Calculated properties

With r2SCAN+D3(BJ), we obtain for Bi2Sb4SeTe8 (space group Cm) (+1.5% biaxial strain in the (100) plane) an E_strain of 2.039 meV per atom and a mean in-plane normal stress in the tension-positive convention of 0.648 GPa.
Calculations on Cd4SeTe3 (space group Cm) (+2.4% biaxial strain in the (100) plane, other dimensions held) with PET-OMat-S (machine-learned potential) yield an E_strain of 10.08 meV per atom and a mean in-plane normal stress in the tension-positive convention of 1.815 GPa.
Calculations on monoclinic B6N5P (space group No. 8) (ε_biax = -2.4% in the (001) plane) with GFN1-xTB (tight binding) yield an E_strain of 19.14 meV per atom and a mean in-plane normal stress in the tension-positive convention of -19.39 GPa.
With PET-MAD-S 1.6 (machine-learned potential), we obtain for C15 Laves phase BaPd2 (space group No. 227) ((001) plane strained biaxially by +2.4%, remaining dimensions unchanged) an E_strain of 12.76 meV per atom and a mean in-plane normal stress in the tension-positive convention of 3.846 GPa.
Calculations on tetragonal Mg2SnSiN4 (space group No. 82) (ε_biax = +3% in the (001) plane) with PBEsol yield an E_strain of 8.475 meV per atom and a mean in-plane normal stress in the tension-positive convention of 3.614 GPa.
With PET-MAD-S 1.6 (machine-learned potential), we obtain for monoclinic cobalt monogermanide (ε_biax = +2.4% in the (001) plane) an E_strain of 13.08 meV per atom and a mean in-plane normal stress in the tension-positive convention of 6.366 GPa.
With PET-OMat-S (machine-learned potential), we obtain for tetragonal TaAs (tantalum arsenide) (space group No. 109) (ε_biax = +1.5% in the (110) plane) an E_strain of 8.998 meV per atom and a mean in-plane normal stress in the tension-positive convention of 5.374 GPa.
With PBEsol, we obtain for marcasite-type ruthenium diantimonide (space group No. 58) (ε_biax = +0.75% in the (100) plane) an E_strain of 1.600 meV per atom and a mean in-plane normal stress in the tension-positive convention of 1.682 GPa.
Calculations on rhombohedral K2TaNbO6 (space group No. 160) (ε_biax = +1.5% in the (0001) plane) with PET-OMat-S (machine-learned potential) yield an E_strain of 4.828 meV per atom and a mean in-plane normal stress in the tension-positive convention of 3.716 GPa.
With MACE-MPA-0+D3(BJ) (machine-learned potential), we obtain for 3R-MoSSe (space group R3m) (+1% uniaxial strain along [11-20]) an E_strain of 1.279 meV per atom and an applied uniaxial stress (σ > 0 for tension) of 2.189 GPa.
With r²SCAN, we obtain for Heusler LiIrGa2 (ε_biax = -3% in the (001) plane) (remark: doubtful) an E_strain of 2.997 meV per atom.
Calculations on cubic strontium fluoride (space group No. 225) (ε_biax = -1.5% in the (001) plane) with PBEsol yield an E_strain of 3.648 meV per atom and a mean in-plane normal stress in the tension-positive convention of -2.126 GPa.
With PBEsol, we obtain for rhombohedral bismuth ferrite (uniaxial ε_[1-100] = -3%, ε⊥ = 0) (remark: doubtful) an E_strain of 8.594 meV per atom.
With WC, we obtain for rhombohedral MgGeN2 (magnesium germanium nitride) (space group No. 160) (ε_biax = +0.8% in the (0001) plane) an E_strain of 1.433 meV per atom and a mean in-plane normal stress in the tension-positive convention of 2.290 GPa.
With PET-MAD-S 1.6 (machine-learned potential), we obtain for Ta6NbC7 (space group R-3m) (+2% biaxial strain in the (0001) plane) an E_strain of 9.858 meV per atom and a mean in-plane normal stress in the tension-positive convention of 7.258 GPa.
Calculations on tetragonal MgZn3O4 (space group No. 121) (ε_biax = +2.4% in the (001) plane) with PBEsol yield an E_strain of 3.465 meV per atom and a mean in-plane normal stress in the tension-positive convention of 2.034 GPa.
With PBEsol, we obtain for monoclinic Ge2Sb2Te5 (GST) (space group No. 8) (ε_biax = -3% in the (001) plane) an E_strain of 19.46 meV per atom and a mean in-plane normal stress in the tension-positive convention of -3.654 GPa.
Calculations on monoclinic InGaScAlO6 (space group No. 8) (ε_biax = -1.2% in the (001) plane) with MACE-MPA-0 (machine-learned potential) yield an E_strain of 3.217 meV per atom and a mean in-plane normal stress in the tension-positive convention of -3.567 GPa.
Calculations on orthorhombic Mg3ZnO4 (space group No. 65) (ε_biax = -1.2% in the (001) plane) with PBEsol yield an E_strain of 3.376 meV per atom and a mean in-plane normal stress in the tension-positive convention of -4.562 GPa.
With PET-MAD-S 1.6 (machine-learned potential), we obtain for CdZnW2O8 (space group P2) (+2.4% uniaxial strain along [100]) an E_strain of 2.787 meV per atom and an applied uniaxial stress (σ > 0 for tension) of 3.252 GPa.
With PBEsol, we obtain for PtNi3Si4 (space group Pm) (-2.4% biaxial strain in the (001) plane, other dimensions held) an E_strain of 21.78 meV per atom and a mean in-plane normal stress in the tension-positive convention of -12.03 GPa.
With PBEsol, we obtain for rock-salt magnesium selenide (space group No. 225) (ε_biax = +2.4% in the (111) plane) an E_strain of 9.332 meV per atom and a mean in-plane normal stress in the tension-positive convention of 3.022 GPa.
With PET-MAD-S 1.6 (machine-learned potential), we obtain for monoclinic TiAl (titanium aluminide) (space group No. 10) (shear strain of +4.5% between the [001] and [010] directions) an E_strain of 7.844 meV per atom and a tangential stress of 3.471 GPa.
Calculations on cubic KTaO3 (potassium tantalate) (space group No. 221) (ε_biax = -2% in the (001) plane) with r²SCAN yield an E_strain of 18.18 meV per atom and a mean in-plane normal stress in the tension-positive convention of -11.61 GPa.
With PET-OMat-S (machine-learned potential), we obtain for orthorhombic FeNiB (space group No. 46) (uniaxial [010] strain of -2.4%) an E_strain of 4.623 meV per atom and an applied uniaxial stress (σ > 0 for tension) of -7.014 GPa.
With PET-OMAD-S (machine-learned potential), we obtain for hexagonal CrN (chromium nitride) (space group No. 187) ((11-20) plane strained biaxially by +2.4%, remaining dimensions unchanged) an E_strain of 22.59 meV per atom and a mean in-plane normal stress in the tension-positive convention of 18.07 GPa.
Calculations on ZnSnO3 (space group P2/c) (-3% biaxial strain in the (001) plane) with r²SCAN yield an E_strain of 16.90 meV per atom and a mean in-plane normal stress in the tension-positive convention of -8.355 GPa.
Calculations on Hf2S3O (space group P21) (+2.4% biaxial strain in the (001) plane) with PET-MAD-S 1.6 (machine-learned potential) yield an E_strain of 11.97 meV per atom and a mean in-plane normal stress in the tension-positive convention of 4.150 GPa.
Calculations on Si2GeSn (space group Pmm2) (+2% biaxial strain in the (001) plane) with LDA yield an E_strain of 6.907 meV per atom and a mean in-plane normal stress in the tension-positive convention of 2.363 GPa.
With PET-OMAD-S (machine-learned potential), we obtain for monoclinic Hf6CN5 (space group No. 12) (uniaxial [100] strain of -0.8%) an E_strain of 1.163 meV per atom and an applied uniaxial stress (σ > 0 for tension) of -4.079 GPa.
Calculations on VPtTe4 (space group P2/m) (+3% biaxial strain in the (100) plane, other dimensions held) with PBE+D3(BJ) (remark: doubtful) yield an E_strain of 17.84 meV per atom.
Calculations on monoclinic ScIn4GaN6 (space group No. 12) (ε_biax = -2.4% in the (001) plane) with MACE-MPA-0 (machine-learned potential) yield an E_strain of 13.22 meV per atom and a mean in-plane normal stress in the tension-positive convention of -7.504 GPa.